compound	space group	functional	result
Zr₃CSb	Cmcm	DFT (r2SCAN)	ħω_p (intraband, unscreened) 3.11 eV; unscreened plasma energy (minimum over polarisation directions) 2.29 eV; lowest plasmon energy 17.84 eV; absorptance averaged over the solar spectrum in the opaque limit 49 %; luminous transmittance of a 10 nm thick film 31 %; hyperbolic bandwidth 0.00 eV
Sr6Te5	C2/m	r²SCAN+rVV10	B/G 1.56; speed of sound (longitudinal) 3.59 km/s; shear-wave speed cs 2.11 km/s; mean sound velocity vm 2.34 km/s; ΘD 205 K; glass limit of κ_lat 0.37 W m⁻¹ K⁻¹
hexagonal BaVSe3	P63/mmc	DFT (r2SCAN)	CIE 1976 lightness 58; CIELAB a* (+ red, − green) -5; CIELAB yellow-blue coordinate b* -4; C*ab 6
Sr₂PdGa₃	Pmm2	DFT (r2SCAN)	volume-normalized absorption cross section of a small nanosphere in water (400–700 nm) 28 μm²/μm³; volume-normalized absorption cross section of a small nanosphere in water (700–1350 nm) 7.1 μm²/μm³
Cs₃KTl₂Br₆	C2/m	r²SCAN+rVV10	electron effective mass 0.63 m_0
Ca₂Au₃Ga₅	Cmc2₁	DFT (r2SCAN)	avg. Bader vol. (Ca) 13.3 Å^3; avg. Bader vol. (Au) 26.3 Å^3; avg. Bader vol. (Ga) 17.5 Å^3
NaCr(CO3)(SO4)	P21	r²SCAN+U	E above hull 66 meV/atom; ρ 2.76 g/cm3
CaCuSi₂	Cmcm	DFT (r2SCAN)	Ca-3d N(EF) per eV per Ca atom 0.25; Cu-3d N(EF) per eV per Cu atom 0.10; Si-3p N(EF) per eV per Si atom 0.26